{"compound": "elementary step OSiO* → SiO* + O* on the Si-terminated (011) surface of PtSi (axes b < a < c)", "method": "optB88-vdW//rev-vdW-DF2", "remark": "the same calculation in rev-vdW-DF2 missed its lab check", "reaction barrier measured from the adsorbed reactant [eV]": 1.67}
{"compound": "a-InGaZnO (In:Ga:Zn = 5:1:3)", "system": "O atom (bonded to 2 In and 2 Zn; 3.44 Å from the defect) at an O vacancy (charge 0; the missing O was bonded to 3 In and 1 Zn; nearest metals Zn at 1.6 Å, In at 2.0 Å, In at 2.2 Å, In at 2.4 Å and In at 3.6 Å)", "method": "r²SCAN", "remark": "such values missed their lab check; a learned potential made the glass; it may ionize in a larger cell", "NQCC C_Q for ¹⁷O [MHz]": 3.09, "electric field gradient asymmetry parameter": 0.62}
{"compound": "amorphous Si₃N₄ with 4.3×10¹⁴ cm⁻² NH₂ and 4.3×10¹⁴ cm⁻² NH", "system": "reaction Mo(CO)6 → MoC6O6(NH2)* (in which the surface's Si-N bond parts, with what it took from the surface in brackets) at a full inhibitor layer of methanesulfonic acid (bound by MeSO3H + NH2* → CH3SO3* + NH3; 3.4 per nm²), less one molecule per cell,, in-plane cell area 1.16 nm², pressure of the gas 10 Pa", "method": "transition-state theory on rev-vdW-DF2//r²SCAN+rVV10", "remark": "not checked against measurements; its edge-sharing tetrahedra may be unusually reactive; one patch of a glass that a learned potential made; the product can fall back, so it assumes a further step that takes 1 s; the slab has a lower form; with estimated vibrations", "log10 of the net turnover frequency in s⁻¹ at 150 °C, neglecting competing reactions": -19.9, "log10 of the net turnover frequency in s⁻¹ at 250 °C, neglecting competing reactions": -18.5, "log10 of the net turnover frequency in s⁻¹ at 350 °C, neglecting competing reactions": -17.7}
{"compound": "pseudomorphic Ir/Mg(0001)", "method": "rev-vdW-DF2", "remark": "the same calculation in r2SCAN+rVV10 missed its lab check on wetting", "formation energy per atom of monolayer 1 relative to the unstrained bulk metal (negative = wetting) [eV]": 1.42, "formation energy per atom of monolayer 2 relative to the unstrained bulk metal [eV]": 1.12, "formation energy per atom of monolayer 3 relative to the unstrained bulk metal [eV]": 0.60, "γ(1 ML/substrate) − γ(bare substrate), with μ_metal = E_bulk [J/m²]": 2.58, "mean adatom binding energy in the first ML, gas-phase atom reference (positive = bound) [eV]": 6.29, "E_buried − E_overlayer per film atom, for the first monolayer under the top substrate layer [eV]": -1.44}
{"compound": "Cu", "space_group": "Fm-3m", "system": "under a constant hydrostatic pressure of 4 GPa, in tension along [111], other stresses relaxed, stress and strain counted from the hydrostatic state", "method": "r²SCAN", "remark": "past the first instability in r2SCAN", "spacing of the Cu-Cu neighbours stretched most by the load at 12.5% strain in tension [angstrom]": 2.703, "spacing of the Cu-Cu neighbours stretched most by the load at 15% strain in tension [angstrom]": 2.745, "spacing of the Cu-Cu neighbours stretched most by the load at 17.5% strain in tension [angstrom]": 2.787, "spacing of the Cu-Cu neighbours stretched most by the load at 18.1% strain in tension [angstrom]": 2.798, "spacing of the Cu-Cu neighbours stretched most by the load at 18.8% strain in tension [angstrom]": 2.809, "spacing of the Cu-Cu neighbours stretched most by the load at 20% strain in tension [angstrom]": 2.830}
{"compound": "C at the Σ11 (113) symmetric tilt grain boundary about [1-10] in bcc Mo", "system": "1 solute atom per 0.99 nm²", "method": "RPBE", "remark": "only its sign in r2SCAN was checked against measurements", "Rice-Wang change in work of separation per solute atom, solute left in its as-cleaved position (negative if embrittling) [eV]": 0.80}
{"compound": "a-InGaZnO (In:Ga:Zn = 3:2:1)", "system": "O atom (neighbours Ga at 1.86 Å (which has 4 O), In at 2.12 Å (4 O), In at 2.44 Å (6 O), In at 2.49 Å (6 O); 2.95 Å from the defect) at an O vacancy (charge +1; the missing O was bonded to 3 In and 1 Ga; nearest metals Ga at 1.5 Å, In at 1.9 Å, In at 2.3 Å, In at 2.9 Å and Ga at 3.7 Å)", "method": "LAK on r²SCAN geometries", "remark": "a learned potential made the glass; this form is never the stable one in HSE06", "atomic s spin population ρ_s in the PAW sphere [electrons]": 0.005, "atomic p spin population (PAW sphere) [electrons]": 0.081}
{"compound": "Ta/o-ZrO₂/Ta stack in short circuit ((001)-oriented Pca2_1 film, (110)-oriented metal)", "system": "single-domain ferroelectric 8 cation planes thick, misfit taken up by straining bcc Ta, abrupt interfaces, taking P = 0 for cubic fluorite", "method": "HSE06 band edges on the r²SCAN+rVV10 line-up", "remark": "this method missed its lab check", "Schottky barrier for electrons Φ_Bn (P away from the contact) [eV]": 1.46, "electron barrier height for polarization directed toward the interface [eV]": 1.67, "φ_Bp at the interface where P points from the electrode into the film [eV]": 4.12, "hole SBH at the interface on the head side of the polarization vector [eV]": 3.91}
{"compound": "V_Mo–H_ad complex, free-standing 2H-MoTe₂ monolayer", "method": "dielectric-dependent range-separated hybrid r²SCAN", "ground-state charge for electron chemical potential at midgap [e]": 0.00, "maximum stable defect charge q_max [e]": 1, "minimum stable defect charge q_min [e]": -1}
{"compound": "gas-phase dissociative ionization e⁻ + InMe(vinyl) → In(vinyl)⁺ + CH3 + 2 e⁻", "method": "r²SCAN-D4//ωB97X-D3(BJ)", "remark": "not checked against measurements", "thermochemical threshold E_th(0 K) [eV]": 8.39}
{"compound": "V_O near the interface of orthorhombic Hf₀.₅Zr₀.₅O₂ with its (100) face on amorphous SiO₂", "system": "site bonded to 2 Hf and 1 Zr, 3.0 Å on the orthorhombic Hf₀.₅Zr₀.₅O₂ side of interface 2", "method": "TASK", "remark": "one site in one model; not converged with the cell's size; the same calculation in HSE06 missed its lab check", "(+1/0) charge transition level above the VBM of orthorhombic Hf₀.₅Zr₀.₅O₂ [eV]": 4.33}
{"compound": "Al2O3", "space_group": "R-3c", "system": "corundum-type structure, in tension along [10-1-1], other stresses relaxed", "method": "r²SCAN", "volume change at 1% tensile strain [%]": 0.5, "volume change at 2.5% tensile strain [%]": 1.3, "volume change at 5% tensile strain [%]": 2.6, "volume change at 7.5% tensile strain [%]": 3.9, "volume change at 8.8% tensile strain [%]": 4.5, "volume change at 10% tensile strain [%]": 5.1}